| compound | case | method | remark | result |
|---|---|---|---|---|
| clean AlN(11-20) | reaction Zn (adatom) + Al (top layer) → Zn (top layer) + Al (adatom) (an adatom's exchange into the top layer), 1.07 nm² cell | HSE06-D3(BJ)//r2SCAN+rVV10 | not checked against measurements | activation barrier 2.79 eV; reverse barrier relative to an intermediate state 0.38 eV |
| Ru(0001)-p(2×2)-O (θ = 1/4, hcp sites) | C atom (bonded to 3 H and C; C-C 1.53 Å) of intact adsorbed SiMe3(NEt2), adsorbed at an areal density of 0.99/nm² | PBEsol ΔSCF on r2SCAN+rVV10 geometries | its lab check passed, but had no case like this | C 1s core-level binding energy relative to E_F (calibrated against one experimental peak) 284.16 eV |
| an isolated pair of neutral Mg and Sr atoms | lowest electronic state found, relative to the separate atoms | scalar-relativistic CCSD(T) | not checked against measurements | interaction energy at a separation of 3.5 Å 0.111 eV; interaction energy at a separation of 3.75 Å 0.020 eV |
| Si(001)-(2×1):H | reaction GeH3(g) + H* → GeH4(g) (abstraction by a radical) at a surface Si atom, calculated in a cell of 2.36 square nanometers | transition-state theory on HSE06-D3(BJ)//r2SCAN+rVV10 with a ωB97M-V cluster correction | r2SCAN+rVV10 missed its lab check on barriers; a barrierless path may exist | log10 of the pseudo-first-order rate constant (s⁻¹) for reaction of a free site with the gas at 1 Torr and 400 °C 3.9; log10 of the pseudo-first-order rate constant (s⁻¹) for reaction of a free site with the gas at 1 Torr and 600 °C 3.9; log10 of the pseudo-first-order rate constant (s⁻¹) for reaction of a free site with the gas at 1 Torr and 800 °C 3.9; log10 of the pseudo-first-order rate constant (s⁻¹) for reaction of a free site with the gas at 1 Torr and 1000 °C 4.0; common logarithm of the rate coefficient in s⁻¹ for reaction from the adsorbed state at T = 400 °C 11.3; common logarithm of the rate coefficient in s⁻¹ for reaction from the adsorbed state at T = 600 °C 11.7 |